When the reaction Ru(EtCp)2* → Ru(cyclo[C(CHCH3)CHCHCHCH])(EtCp)* + H* on Ru(0001) precovered with 5.0 H per nm² (1.59 nm² surface supercell) is calculated with harmonic transition-state theory on r²SCAN+rVV10//rev-vdW-DF2 (remark: the same calculation in rev-vdW-DF2 missed its lab check on clean surfaces' barriers; the search may have missed a lower arrangement of the layer; may be too fast, as any rise to the separated fragments isn't counted), the log10(kf/s⁻¹) at 200 °C is 9.2, the log10(kf/s⁻¹) at 300 °C is 9.8 and the log10(kf/s⁻¹) at 400 °C is 10.3.
When the gas-phase dissociative ionization e⁻ + TeMeCl → TeMe⁺ + Cl + 2 e⁻ is calculated with r²SCAN-D4//ωB97X-D3(BJ) (remark: not checked against measurements), the minimum energy thermochemically required for the reaction at 0 K is 10.94 eV.
We ran LAK on r²SCAN geometries on an O atom (bonded to 1 In and 2 Ga; 3.12 Å from the defect) at interstitial H (charge -1; as H on metal; nearest metals In at 1.8 Å, Zn at 2.0 Å, Ga at 2.9 Å, Ga at 3.0 Å and Ga at 3.2 Å) in a-InGaZnO4 (remark: such values missed their lab check; a learned potential made the glass; usually not the lowest form at this charge; includes a lasting rearrangement of the glass) and found that its C_Q(¹⁷O) is 5.52 MHz.
We ran LAK on r²SCAN geometries on an O atom (bonded to 4 Ga; 2.54 Å from the defect) at interstitial H (charge +1; as a hydroxyl; nearest metals Ga at 2.4 Å, Ga at 2.5 Å, In at 2.5 Å, Ga at 2.8 Å and Ga at 2.9 Å) in amorphous indium-gallium oxide (1:5 In:Ga) (remark: such values missed their lab check; a learned potential made the glass) and found that its C_Q(¹⁷O) is 2.75 MHz.
When wurtzite Al0.75Sc0.25N in which Si replaces 4.17% of the cations and C replaces 4.17% of the anions (fully relaxed, single Al34Sc12Si2C2N46 SQS) is calculated with r²SCAN+rVV10 (remark: not checked against measurements), the cell parameter a is 3.222 angstrom and the lattice constant c is 4.987 angstrom.
When the band of the symmetric Si-O stretch of O bonded to two Si (mixed with the symmetric Si-C stretch of CH3 bonded to Si; motion of the slab's own bonds; one mode per cell) at the reacting site after the step O-H* + SiMe3(NMe2) → O-SiMe3* + HNMe2 on Si(100)-(2×1) with coadsorbed OH and H (one pair per dimer, all OH along one edge of the dimer row) (1.2 nm² supercell) is calculated with rev-vdW-DF2 (remark: the product may have lower forms), the ω_harm is 535 1/cm.
We ran r²SCAN+rVV10//rev-vdW-DF2 on an adlayer of Me-amd on Al-terminated RuAl(100) (1.61 nm² cell, Me-amd: N,N'-dimethylacetamidinate) (remark: not checked against measurements; a forced packing, past saturation) and found that its average formation energy ΔE_form per adsorbed species at 4.3 adsorbates/nm², with gaseous CH4, NH3 and H2 as references is 3.66 eV.
When the band of the bend of OH bonded to Hf and Si (mixed with the Si-O stretch of O bonded to Hf and Si; 2 modes per cell) at the reacting site after the step O-HfCl3* + NH3 → O-HfCl2(NH2)* + HCl (earlier: HfCl4 binds at O-H and loses Cl as HCl) on (101) surface of α-cristobalite SiO2 with 4.9 Q³ silanols/nm² (1.6 nm² supercell) is calculated with r²SCAN+rVV10 (remark: such values missed their lab check in r2SCAN+rVV10; the product may have lower forms), the intensity-weighted mean harmonic frequency is 1044 1/cm and the harmonic frequency with H replaced by D is 961 1/cm.